At the rev-vdW-DF2//r2SCAN+rVV10 level, the reaction I* + H* → HI(g) (recombinative desorption) at an adatom and the nearest rest atom (Si-I and Si-H) on otherwise bare Si(111) (2×2) adatom surface (1.54 nm² supercell) (remark: not checked against measurements) shows a reaction energy (to the separated products) of 2.47 eV.
At the transition-state theory on RPBE with r2SCAN+rVV10's prefactor level, an isolated Sb adatom at the A-type step (square microfacet) of Ir(111) (remark: the same calculation in r2SCAN+rVV10 missed its lab check on barriers) shows a rate per path of hopping along the step's foot (25 °C) of 10 s⁻¹, a rate per path of hopping along the step's foot (100 °C) of 2100 s⁻¹, a rate per path of hopping along the step's foot (250 °C) of 880000 s⁻¹ and a rate per path of hopping along the step's foot (400 °C) of 2.5e+07 s⁻¹.
At the r²SCAN level, the B-doped Σ17(530)[001] symmetric tilt grain boundary in bcc W (solute coverage of 1.14 nm⁻²) (remark: this method missed its lab check) shows a segregation energy from its most stable site in bulk W (negative if bound) (most stable site) of -3.97 eV.
At the PBEsol ΔSCF on r2SCAN+rVV10 geometries level, a surface Zr atom (bonded to 6 O; 1.3 Å below the adsorbate-free surface's top heavy atom) beside intact adsorbed AlMe2Cl on hydroxyl-covered monoclinic ZrO₂(1̄11) with a bridging OH density of 4.5 × 10¹⁴ cm⁻² (adsorption density 0.75 nm⁻²) (remark: its lab check passed, but had no case like this; partly dissociated, with a bond stretched by over 18%; a bond of the surface opens; less sure for a transition metal in a compound) shows a core-level Zr 3d5/2 binding-energy shift (relative to the substrate's own line) of 0.40 eV.
According to rev-vdW-DF2, the band of the bend of OH bonded to Si (mixed with the Si-O stretch of OH bonded to Si; motion of the slab's own bonds; the 3rd highest in wavenumber of 3 such; 2 modes per cell) at the reacting site before the step Hf-O-H* + TiCl4 → Hf-O-TiCl3* + HCl (earlier: HfCl4 binds at O-H and loses Cl as HCl, then H2O replaces the grafted group's Cl with OH, releasing HCl (three times)) on α-cristobalite SiO2(101) with 4.9 single silanols per nm² (1.6 nm² cell) (remark: such values missed their lab check in r2SCAN+rVV10) has a harmonic wavenumber (intensity-weighted mean) of 871 cm-1.
At the HSE06//r2SCAN+rVV10 level, the removal of one surface atom as SiF(g) on initially unpassivated 4H-SiC(112̄0) with 3.7 nm⁻² adsorbed F (1.07 nm² supercell) (remark: not checked against measurements; an upper bound) shows a removal energy (at the easiest site found, with any ligands taken from the surface) of 5.27 eV.
According to BEEF-vdW on rev-vdW-DF2 geometries, an ordered monolayer of the thiol C10H5F17S (R-SH → RS* + H*, R = 1H,1H,2H,2H-perfluorodecyl, H* on a surface anion) on clean MgO(100) surface (molecules packed at 2.84 per nm², 1 to a cell) (remark: not checked against measurements; protons moved, so the layer isn't quite the equation's product) has a reaction energy per molecule (from the uncoated surface and the gas, negative if favourable) of -1.16 eV.
At the RPBE//rev-vdW-DF2 level, the step Mo((CH₃)₃CN)2(N(CH₃)₂)2* ⟶ Mo((CH₃)₃CN)2(CH₃NCH₂)(N(CH₃)₂)* + H* over Mo(321) bearing 5.4 × 10¹⁴ CH₃ cm⁻² (supercell area of 1.67 nm²) (remark: the barrier may be far too high, as the path may not begin at the reactant's lowest pose; the layer rearranges into a higher form than its reference, and a lower one may exist; the search may have missed a lower arrangement of the layer) shows an energy of the transition state relative to the gas-phase reactant of 5.40 eV.
According to GGA-PBEsol, polar orthorhombic (Pca21) ZrO2 with La on 6.25% of the cation sites and Ta on 6.25% of the cation sites (clamped to the polar phase's (001) plane at -2% biaxial strain, in its own lowest orientation, one quasi-random Zr28La2Ta2O64 cell) (remark: not checked against measurements) has a shortest edge of the pseudocubic cell of 4.984 Å, a middle edge of the pseudocubic cell of 5.171 Å and a longest edge of the pseudocubic cell of 5.298 Å.
At the r²SCAN level, an O atom (bonded to 1 In, 2 Ga and 1 Zn; to 1 In, 1 Ga and 1 Zn without the defect; 2.48 Å from the defect) at an O vacancy holding one H (charge -1; as H on metal; the missing O was bonded to 2 Ga and 1 Zn; nearest metals Ga at 1.5 Å, Ga at 1.6 Å, Zn at 2.0 Å, Ga at 3.5 Å and Zn at 3.5 Å) in amorphous oxide with a metal composition of In:Ga:Zn = 1:3:2 (remark: not checked against measurements; a learned potential made the glass; metals trap two of the electrons, and in HSE06 such forms are almost never as stable as charge +1; without the cell's charged background, about 0.2 eV higher per unit of positive charge; with the core hole its sign may differ) shows an initial-state O 1s binding-energy shift (relative to its element's mean in the defect-free film) of -0.10 eV and an initial-state O 1s binding-energy shift (relative to the same atom without the defect) of -0.20 eV.
According to HSE06 on r2SCAN geometries, an In atom (bonded to 5 O; 3.53 Å from the defect) at interstitial H (charge -1; as H on metal; nearest metals Ga at 1.5 Å, In at 2.0 Å, In at 2.8 Å, Ga at 3.1 Å and In at 3.5 Å) in amorphous In-Ga-O with In:Ga = 1:1 (remark: such values missed their lab check, which had only other elements; a learned potential made the glass; usually not the lowest form at this charge) has a quadrupole coupling C_Q of ¹¹⁵In of 328 MHz.
According to HSE06 on r2SCAN geometries, an In atom (bonded to 5 O; 4.00 Å from the defect) at interstitial H (charge -1; as H on metal; nearest metals Ga at 1.9 Å, Ga at 2.0 Å, In at 2.0 Å, Zn at 2.6 Å and In at 3.3 Å) in amorphous oxide with a metal composition of In:Ga:Zn = 2:3:1 (remark: such values missed their lab check, which had only other elements; a learned potential made the glass; usually not the lowest form at this charge) has a quadrupole coupling C_Q of ¹¹⁵In of 114 MHz.
At the PBEsol ΔSCF on r2SCAN+rVV10 geometries level, an F atom (bonded to C, and to Al of the surface) of intact adsorbed CH3F on bare (0001) surface of α-Al₂O₃ (adsorption density 0.73 nm⁻²) (remark: its lab check passed, but had no case like this; less sure, as electrons probably drifted into a level that the hole pulls down) shows a core-level F 1s binding energy (from the vacuum level of the adsorbate-free surface, calibrated to one measured line) of 694.00 eV.
According to r²SCAN, rutile GeO₂:H (P42/mnm) with H_O on 1.04% of O sites, 7.5×10²⁰ cm⁻³ (periodic neutral impurities, r2SCAN lattice of the undoped host, spin-orbit coupling neglected) (remark: not checked against measurements) has a theoretical band gap of the undoped host of 2.453 eV.
According to DD-PBE0 on HSE06 geometries, a tungsten interstitial defect in ZB GaAs (charge +3, spin 3/2, about Td symmetry, nucleus: Ga with 4 As at 2.44 to 2.47 Å, 6.23 Å from the atom with the most spin, mean of 12 alike) has a net spin on the atom (in its Voronoi cell) of 0.002 electrons.
At the LDA level, perovskite BaZrO₃ with 1 Bi and 1 Na both substituting for Ba per 8 formula units (min-energy config. found, stress = 0, SG Pm, axes apc ≤ bpc ≤ cpc) (remark: the same calculation in PBEsol on the r2SCAN+rVV10 structure missed its lab check) shows an optical permittivity along a of 5.00, an optical permittivity along b of 4.93 and an optical permittivity along c of 4.92.